With r²SCAN+rVV10, we obtain for Zr2NbTaN4 [Pmm2] a calculated band gap of 0.00 eV.

With rVV10, we obtain for Ag$_2$Ga$_2$STe$_3$ [P3m1] (with the lattice vectors of In$_2$Ga$_2$STe$_3$) (remark: without LO-TO splitting) a highest zone-center phonon frequency of 252 cm⁻¹.